{"compound": "the reaction Ru(CH3)Cp(CO)2* → Ru(CH3)(CO)2* + (Cp)* on Ru(0001) precovered with 10.1 O per nm²", "system": "1.59 nm² cell", "method": "harmonic transition-state theory on rev-vdW-DF2", "remark": "this method missed its lab check on clean surfaces' barriers; DFT didn't follow the whole path; may be too fast, as any rise to the separated fragments isn't counted", "log10(k_f/s⁻¹) at 200 °C": -9.1, "log10(k_f/s⁻¹) at 300 °C": -4.9, "log10(k_f/s⁻¹) at 400 °C": -2.0, "log₁₀ of the reaction probability per gas-surface collision at 300 °C, without blocking by the layer": -14.6}
{"compound": "the reaction SiH2Cl2* → SiHCl2* + H* on Si-terminated TaSi2(10-12) precovered with 7.9 CH3O per nm²", "system": "1.53 nm² cell", "method": "harmonic transition-state theory on RPBE//rev-vdW-DF2", "remark": "the surface itself rearranges; the layer rearranges into a lower form than its reference; an adsorbed state may be short-lived; it may split as it lands; the layer has a lower arrangement that the search missed; counts from the reactant's rearranged layer; the top may be too high, as its layer is in a higher form than the reactant's; the search may have missed a lower arrangement of the layer; may include a further rebuilding of the surface; the barrier may be too low, as DFT didn't follow the whole path; the reactant is unbound in this method, so this means little", "log10(k_f/s⁻¹) at 200 °C": -10.3, "log10(k_f/s⁻¹) at 300 °C": -6.6, "log10(k_f/s⁻¹) at 400 °C": -3.9}
{"compound": "the reaction CHNH2* → NH2* + CH* on Al-terminated NiAl(100)", "method": "harmonic transition-state theory on rev-vdW-DF2", "remark": "this method missed its lab check on barriers", "log10(k_f/s⁻¹) at 200 °C": 5.3, "log10(k_f/s⁻¹) at 300 °C": 6.8, "log10(k_f/s⁻¹) at 400 °C": 7.9, "log10 of the backward rate constant in site⁻¹ s⁻¹ at 300 °C and unit coverages": -6.4}
{"compound": "the reaction CF2* → CF* + F* on Pt(111)", "method": "harmonic transition-state theory on RPBE//rev-vdW-DF2", "log10(k_f/s⁻¹) at 200 °C": 4.1, "log10(k_f/s⁻¹) at 300 °C": 5.7, "log10(k_f/s⁻¹) at 400 °C": 6.8, "log10 of the backward rate constant in site⁻¹ s⁻¹ at 300 °C and unit coverages": 5.3}
{"compound": "cyclo[CH(SiCl)CHCHCHCH]* → Cp(ads) + SiCl* on the Si-terminated (110) surface of Mo5Si3", "method": "harmonic transition-state theory on rev-vdW-DF2", "remark": "this method missed its lab check on barriers", "log10(k_f/s⁻¹) at 200 °C": 5.4, "log10(k_f/s⁻¹) at 300 °C": 6.8, "log10(k_f/s⁻¹) at 400 °C": 7.8, "log10 of the backward rate constant in site⁻¹ s⁻¹ at 300 °C and unit coverages": 9.1}
{"compound": "the reaction SiBr3Cl* → SiBr2Cl* + Br* on Si-terminated hexagonal MoSi2(10-11)", "method": "harmonic transition-state theory on r²SCAN+rVV10//rev-vdW-DF2", "remark": "the same calculation in rev-vdW-DF2 missed its lab check on barriers; the surface itself rearranges", "log10(k_f/s⁻¹) at 200 °C": 5.5, "log10(k_f/s⁻¹) at 300 °C": 6.8, "log10(k_f/s⁻¹) at 400 °C": 7.7, "log10 of the backward rate constant in site⁻¹ s⁻¹ at 300 °C and unit coverages": -3.5, "reactive sticking coefficient at 300 °C (log10)": -5.9}
{"compound": "the reaction HCHO* → CH2* + O* on Rh(111) precovered with 1.9 (EtCp) per nm²", "system": "1.57 nm² cell", "method": "harmonic transition-state theory on optB88-vdW//rev-vdW-DF2", "remark": "the same calculation in rev-vdW-DF2 missed its lab check on clean surfaces' barriers", "log10(k_f/s⁻¹) at 200 °C": 2.5, "log10(k_f/s⁻¹) at 300 °C": 4.4, "log10(k_f/s⁻¹) at 400 °C": 5.7, "log10 of the backward rate constant in site⁻¹ s⁻¹ at 300 °C and unit coverages": 3.0}
{"compound": "*CH3CNHCH2 → *CH3CNHCH + *H on the Co/Si-terminated CoSi2(110) facet", "method": "harmonic transition-state theory on rev-vdW-DF2", "remark": "this method missed its lab check on barriers", "log10(k_f/s⁻¹) at 200 °C": 7.4, "log10(k_f/s⁻¹) at 300 °C": 8.6, "log10(k_f/s⁻¹) at 400 °C": 9.4, "log10 of the backward rate constant in site⁻¹ s⁻¹ at 300 °C and unit coverages": 9.1}
{"compound": "reaction TiCpCl3* → TiCpCl2* + Cl* on Si/Ti-terminated C54-TiSi2(131) (axes a < b < c)", "method": "harmonic transition-state theory on optB88-vdW//rev-vdW-DF2", "remark": "the same calculation in rev-vdW-DF2 missed its lab check on barriers; the barrier may be too low, as DFT didn't follow the whole path; it probably has a faster way to split", "log10(k_f/s⁻¹) at 200 °C": 12.0, "log10(k_f/s⁻¹) at 300 °C": 12.0, "log10(k_f/s⁻¹) at 400 °C": 12.1, "log10 of the backward rate constant in site⁻¹ s⁻¹ at 300 °C and unit coverages": -1.5, "reactive sticking coefficient at 300 °C (log10)": 0.0}
{"compound": "surface step Al(CH3)2(ads) → Al(CH3)(ads) + CH3(ads) on Al/Rh-terminated RhAl(110) with a preadsorbed C coverage of 8.9 nm⁻²", "system": "surface cell area 1.01 nm²", "method": "harmonic transition-state theory on r²SCAN+rVV10//rev-vdW-DF2", "remark": "the same calculation in rev-vdW-DF2 missed its lab check on clean surfaces' barriers; the surface itself rearranges; the layer rearranges into a lower form than its reference; the layer has a lower arrangement that the search missed; counts from the reactant's rearranged layer; the top may be too high, as its layer is in a higher form than the reactant's; may include a further rebuilding of the surface; the layer is metastable; no saddle, and the path may rise further", "log10(k_f/s⁻¹) at 200 °C": 8.4, "log10(k_f/s⁻¹) at 300 °C": 9.3, "log10(k_f/s⁻¹) at 400 °C": 10.0, "log10 of the backward rate constant in site⁻¹ s⁻¹ at 300 °C and unit coverages": 4.7}
{"compound": "the reaction CF2C(O)CC(CF)O* → CC(O)CC(CF2)O* + F* on Al/Cu-terminated η2-CuAl(001) (axes b < c < a)", "method": "harmonic transition-state theory on RPBE//rev-vdW-DF2", "remark": "no saddle, as the path falls straight to the products", "log10(k_f/s⁻¹) at 200 °C": 8.8, "log10(k_f/s⁻¹) at 300 °C": 9.4, "log10(k_f/s⁻¹) at 400 °C": 9.9, "log10 of the backward rate constant in site⁻¹ s⁻¹ at 300 °C and unit coverages": -11.5}
{"compound": "SiBr2I* → SiBr2* + I* on Si-terminated HfSi(210) (b < c < a)", "method": "harmonic transition-state theory on RPBE//rev-vdW-DF2", "log10(k_f/s⁻¹) at 200 °C": 12.0, "log10(k_f/s⁻¹) at 300 °C": 12.1, "log10(k_f/s⁻¹) at 400 °C": 12.2, "log10 of the backward rate constant in site⁻¹ s⁻¹ at 300 °C and unit coverages": 9.6}